With PBEsol ΔSCF on r2SCAN+rVV10 geometries, we obtain for a surface Al atom (bonded to 3 N; 1.8 Å below the adsorbate-free surface's top heavy atom; one of 2 alike) beside intact adsorbed aniline on AlN(0001), with three F for every four top Al atoms (coverage 1.00 per nm²) (remark: its lab check passed, but had no case like this; the slab has an unscreened polarization field; the slab's own field lowers the top's lines by roughly 0.55 eV against the substrate's; a bond of the surface opens) a ΔEB(Al 2p3/2) relative to the substrate line of 0.55 eV.